First-principles data

Formula; Symmetry; Case; Theory; Remark; Result
surface step W(OH)(ads) → W(ads) + OH(ads) on tetragonal-phase WSi₂(112) with Si termination; -; -; harmonic transition-state theory on optB88-vdW//rev-vdW-DF2; the same calculation in rev-vdW-DF2 missed its lab check on barriers; "200 °C forward rate constant, log10(k/s⁻¹) -6.0; 300 °C forward rate constant, log10(k/s⁻¹) -2.8; 400 °C forward rate constant, log10(k/s⁻¹) -0.6; log10(k_rev/s⁻¹) at 300 °C, per site at unit coverages 3.0"
alpha-Al₂O₃; -; Mn_Al, lowest-energy configuration for each charge state; DD-r2SCAN; "the supercell may bias an open shell's anisotropy; not checked against measurements"; "algebraically smallest eigenvalue of P_ij, the elastic dipole tensor, in the +1 charge state with E_F at the valence-band edge (positive if the crystal expands) -0.8 eV; middle principal elastic dipole moment at charge +1, Fermi level at VBM (sign convention: positive expands the crystal) -0.8 eV; maximum principal elastic dipole, charge +1, E_F − E_VBM = 0 (positive for expansion) 7.5 eV"
bixbyite In2O3; Ia-3; P on O's site, net spin 1 μB at charge +2 and 0 μB at charge +1; HISS; "it has rearranged away from the named sites; one charge is never the lowest (negative U); the host also self-traps holes; from an extrapolated curve; such barriers missed their lab check, and real ones can be far lower"; ΔE_b for hole capture, q = +1 (classical, from potential energy curves along the configuration coordinate) 0.44 eV
A-La₂O₃; -; V_O–V_La, lowest-energy configuration for each charge state; DD-r2SCAN; "the pair may not be bound; its two charges lie on unlike sites or axes; not checked against measurements"; "trap level E_t − E_v (-2/-3) 5.61 eV; pressure derivative of the (-2/-3) level position above the valence-band maximum 56 meV/GPa; pressure coefficient of the (-2/-3) transition level relative to the conduction band, as depth below the CBM -53 meV/GPa"
the gas-phase reaction Al(C2H5)2I → Al(C2H5)I + C2H5; -; -; a collision-limit estimate on r2SCAN-D4//PBE0-D3(BJ) with Lindemann falloff; not checked against measurements; log10 of the upper-bound first-order rate constant (s⁻¹) at 300 °C under 100 Pa of N₂ -5.3
(0001) surface of wurtzite CoO bearing 5.7 bridging OH groups per square nanometre, representing cobalt native oxide; -; "reaction MoCl5 → MoCl4* + Cl* at a full inhibitor layer of acetylacetone (enol) (bound by Hacac + OH* → C5H7O2* + H2O; 2.8 per nm²), less one molecule per cell,, cell footprint 1.40 nm², gas pressure set to 10 Pa"; transition-state theory on optB88-vdW//r2SCAN+rVV10; "not checked against measurements; its electronic state is in doubt; this method nearly closes the oxide's gap; with estimated vibrations"; decadic logarithm of the rate coefficient in s⁻¹ for reaction out of the adsorbed state at 400 °C 5.4
BH₂F_ads on iridium (211); -; -; optB88-vdW//rev-vdW-DF2; "the same calculation in rev-vdW-DF2 missed its lab check on binding energies; a bond is so stretched that an adsorbate may be little more than its pieces; some starts fell apart, so it may be short-lived"; "Gibbs free energy change on adsorption (harmonic) at 200 °C and 10 Pa -0.03 eV; Gibbs free energy change on adsorption (harmonic) at 300 °C and 10 Pa 0.21 eV; Gibbs free energy change on adsorption (harmonic) at 400 °C and 10 Pa 0.46 eV"
breakup of a free Al(NCO) molecule into atomic aluminum and NCO⁻ on electron capture; -; -; ωB97M-V//ωB97X-D3(BJ); not checked against measurements; thermochemical threshold at 0 K 1.86 eV
V_O near the orthorhombic Hf₀.₅Zr₀.₅O₂(100)/amorphous SiO₂ interface; -; o-Hf₀.₅Zr₀.₅O₂, 0.4 Å from interface 2, 1×Hf + 1×Zr coordination; DFT-r2SCAN; "one site in one model; shallow levels aren't counted"; "lowest-energy charge state with the Fermi level at the valence-band maximum of orthorhombic Hf₀.₅Zr₀.₅O₂ 2 e; stable charge state (E_F at CBM of orthorhombic Hf₀.₅Zr₀.₅O₂) 0.00 e"
process GeOF(g) + e⁻ → GeF(g) + O⁺(g) + 2e⁻; -; -; r2SCAN-D4//ωB97X-D3(BJ); not checked against measurements; thermochemical threshold at 0 K 17.96 eV
N2 adsorbed on Si-terminated TaSi2(10-12); -; -; rev-vdW-DF2; this method missed its lab check on binding energies; "Gibbs free energy change on adsorption (harmonic) at 200 °C and 10 Pa 0.72 eV; Gibbs free energy change on adsorption (harmonic) at 300 °C and 10 Pa 0.94 eV; Gibbs free energy change on adsorption (harmonic) at 400 °C and 10 Pa 1.16 eV"
a-SiO₂ with an OH site density of 4.1 sites/nm²; -; "reaction [C4H11O2Si]* + Ru(tmm)(CO)3 → [C4H11O2Si]Ru(tmm)(CO)2* + CO (Ru(tmm)(CO)3 = tricarbonyl(trimethylenemethane)ruthenium) at a full inhibitor layer of butyltrihydroxysilane (bound by Si(nBu)(OH)3 + H* → SiC4H11O2* + H2O; 2.8 per nm²), less one molecule per cell,, A = 1.45 nm² per cell"; rev-vdW-DF2//r2SCAN+rVV10; "not checked against measurements; from a constrained structure, not a true saddle; one patch of a glass that a learned potential made; the slab has a lower form"; "transition-state energy referenced to the reactants at infinite separation 1.24 eV; surface reaction barrier starting from the adsorbed state 1.80 eV"
gaseous RhFCl; -; name: chlorofluororhodium; ωB97M-V//ωB97X-D3(BJ); -; energy change of the anion on relaxation from the neutral geometry -0.17 eV
[MoO₄]²⁻ dissolved in water; -; four-coordinate tetrahedral, total spin 0; ωB97M-V/SMD//B3LYP-D4 with 12 explicit outer waters; -; average net IAO charge on all outer waters combined -0.57 e
rutile-type TiO₂ with 1 Lu on the Ti sublattice and 1 F on the O sublattice per 8-formula-unit cell; -; most stable configuration found, fully relaxed cell, orthorhombic Imm2, parent rutile axes with a ≤ b; PBEsol on r2SCAN+rVV10 geometries; not checked against measurements; "mean Born dynamical charge of lutetium in the a direction 3.93 e; mean Born effective charge Z*_bb of Lu 3.93 e; average c-axis Born charge of lutetium 5.03 e; mean Born dynamical charge of titanium in the a direction 5.89 e; mean Born effective charge Z*_bb of Ti 5.89 e; average c-axis Born charge of titanium 6.93 e"
Mo-doped t-Hf₀.₅Zr₀.₅O₂ (P42/nmc) with 12.5% of cation sites substituted and 6.25% of cation sites vacant for charge compensation; -; cell and ions relaxed to zero stress, single Zr₁₄Hf₁₂Mo₄O₆₄ SQS cell; r2SCAN+rVV10; "this method missed its lab check; the tetragonal cell is distorted, and is tetragonal only on average"; "mean static dielectric constant at fixed strain 31.9; ε_min^S (static, smallest principal value) 24.0; middle principal static relative permittivity at fixed strain 33.4; largest principal static ε_r at constant strain 38.2"
amorphous InGaZnO₄ quenched at 270 K/ps; -; "O atom (bonded to 2 In and 1 Ga; 3.80 Å from the defect) at an O vacancy (charge 0; the missing O was bonded to 1 In and 2 Ga; nearest metals Ga at 1.7 Å, In at 2.0 Å, Ga at 2.1 Å, Ga at 3.0 Å and Zn at 3.3 Å)"; HSE06 on r2SCAN geometries; "such values missed their lab check; a learned potential made the glass"; C_Q (e²qQ/h) of ¹⁷O 4.01 MHz
gaseous RhOBr2⁺; -; triplet, cation of: dibromooxorhodium; ωB97M-V//ωB97X-D3(BJ); -; electronic energy of the quintet relative to the triplet 0.60 eV
Cu; Fm3̄m, cubic; pair of substitutional titanium (replacing copper) and interstitial boron atoms, cell with 108 lattice sites, defect–defect distance 2.59 Å, 3 bridging host atoms, B 6-fold coordinated to Cu; RPBE on rescaled r2SCAN geometries; "not checked against measurements; the lone B has another site of nearly the same energy"; binding energy (positive for attraction) 0.244 eV
bare TiN(100); -; "reaction HexSH → C6H13S* + H* (by S-H scission, with the H going to the surface's N; HexSH = hexanethiol), 1.16 nm² cell"; r2SCAN+rVV10; -; "H–N separation at the saddle point for the bond that forms 1.45 Å; S–H separation at the saddle point for the bond that breaks 1.56 Å; lower bound on the imaginary frequency of the transition state 849 1/cm"
OSG (SiCOH) with one methyl group per three Si atoms (modeled as Si₃₀C₁₀O₅₅H₃₀); -; reaction Si-CH3 + HCl → Si-Cl + CH4 of one molecule with one Si-CH3 bond, scissile bond of 1.84 Å chosen to give a low-energy transition structure, attacked Si center bearing 3 O and 1 C, departing C bearing 3 H and 1 Si, angled 111°, 111° and 111° from that bond; r2SCAN on r2SCAN+rVV10 geometries; "barely checked against measurements; the glass is a bond-switching model; probably about 0.2 eV too low, to judge by coupled cluster on molecules"; "transition state energy E_TS (referenced to the free gas and pristine glass) 1.70 eV; E_a (from the molecule's lowest state next to the bond) 1.94 eV"
a free-standing (001) film of 6 cation layers cut from monoclinic (P21/c) Hf0.5Zr0.5O2; -; Hf and Zr in alternate planes, with 1 × (O replaced by NH) on each face per 27 Å² cell; r2SCAN+rVV10; "not checked against measurements; sensitive to the arrangement of H"; "average bond length d of NH with 2 cation neighbors on the higher-vacuum-level side 2.12 Å; mean net charge per NH from Bader analysis (bound to 2 cations, higher-vacuum-level face) -1.17 e; average M–O_2c bond length at the higher-vacuum-level surface 2.03 Å; mean atoms-in-molecules (AIM) charge per O atom bonded to 2 cations at the face whose vacuum level lies higher -1.29 e; average M–O_3c bond length at the higher-vacuum-level surface 2.05 Å; mean atoms-in-molecules (AIM) charge per O atom bonded to 3 cations at the face whose vacuum level lies higher -1.29 e"
the second transition state in the aqueous cleavage of the Si-N bond of Si(OSiH3)2(OH)-NHSiH3 (a cluster model of silicon oxynitride) by OH⁻; -; "3 further explicit waters, etchant at 1 mol/L, associative path; at this point: H transfer"; ωB97M-V/SMD//B3LYP-D4; -; "Wiberg bond order between the central Si and the leaving N 0.49; IAO charge on the central Si atom 1.82 e; IAO partial charge of the leaving nitrogen atom -1.05 e"
AlP; F-43m; antiphase boundary on (110), after sliding sideways from the ideal structure; DFT-r2SCAN; not checked against measurements; planar fault energy 1168 mJ/m²
gas-phase reaction Co(MeCp)2 + H2O → Co(MeCp)(OH) + MeCpH; -; -; PBE0-D3(BJ); a ground state's spin is unsure; "imaginary frequency of the transition state (absolute value) 1101 1/cm; TS O-H bond distance (cleaving bond) 1.329 Å; TS Co-C bond distance (cleaving bond) 3.028 Å; interatomic distance between carbon and hydrogen in the transition state, for the bond that forms 1.302 Å; interatomic distance between cobalt and oxygen in the transition state, for the bond that forms 1.883 Å"
aqueous-phase Si–O bond scission by H₃PO₄ + H₃O⁺ in the SiO₂ model cluster Si(OSiH₃)₂(OH)-OSiH₃; -; 1 M pre-complexed etchant, +3 explicit H2O, associative route; ωB97M-V/SMD//B3LYP-D4; this method missed its lab check; Gibbs energy ΔG of the post-reactive complex relative to the reactants at infinite separation (25 °C) 33.0 kJ mol⁻¹
c-Si; -; Nbᵢ, spin-polarized, total moment 1 μB at charge state 0 and 0 μB at charge state -1; DFT-r2SCAN; such values missed their lab check; emission linewidth at 0 K for hole capture by the -1 charge state 0.10 eV
ethanethiol adsorbed on clean Ta(110); -; molecular adsorption, coverage 0.81 nm⁻²; rev-vdW-DF2; at best metastable, as a reacted form is lower in r2SCAN+rVV10; shortest bond from adsorbate S to surface Ta 2.51 Å
α-GaN; -; Au_Ga, spin-polarized, total moment 1 μB at charge state -1 and 0 μB at charge state -2; DFT-r2SCAN; such values missed their lab check; "energy released on relaxing charge state -1 from the equilibrium geometry of charge state -2 to its own 0.41 eV; Huang–Rhys factor for lattice relaxation after the charge-state change -2 → -1, evaluated in charge state -1 9.8; ħω_eff, charge state q = -1, along the -1/-2 configuration coordinate 32 meV; energy released on relaxing charge state -2 from the equilibrium geometry of charge state -1 to its own 0.44 eV; Huang–Rhys factor for lattice relaxation after the charge-state change -1 → -2, evaluated in charge state -2 11; ħω_eff, charge state q = -2, along the -1/-2 configuration coordinate 32 meV"
first intermediate in the aqueous cleavage of the B-N bond of B(NH2)(OH)-NHB(NH2)2 (a cluster model of boron nitride) by HF with H3O⁺; -; "3 further explicit waters, etchant at 1 mol/L, its parts already together, associative path; at this point: adduct"; B3LYP-D4/C-PCM; -; "interatomic distance r(B-N) for the bond to the departing group 1.510 Å; interatomic distance between B and F in the new bond 1.444 Å; angle between the newly bound group and the leaving group at the reaction center 108 °"
Rh; Fm-3m; Ga on Rh's site at the coherent twin boundary on (111); DFT-r2SCAN; not checked against measurements; "segregation energy at the site closest to the fault plane (negative = bound) -0.064 eV; segregation energy at the lowest-energy site near the fault (negative = bound) -0.066 eV"
the reaction TiCpCl3(g) + 7/4 Si2H6(g) → TiSi2(s) + 3/2 SiCl2(g) + 5/2 C2H4(g) + 11/4 H2(g); -; -; r2SCAN+rVV10//rev-vdW-DF2; this method missed its lab check, putting depositions too far uphill; "electronic reaction energy ΔE_r 2.85 eV; ΔG at 200 °C with each gas at 1 bar 0.42 eV; ΔG at 300 °C with each gas at 1 bar -0.09 eV; ΔG at 400 °C with each gas at 1 bar -0.60 eV"